Simulation summary

[RPA@r2SCAN] MoNi2Al in P4/mmm: energy of formation = -0.3 eV per atom
[PET-OMat-S+D3(BJ) (machine-learned potential)] SrSnN2 in I-42d: energy of formation = -0.5 eV per atom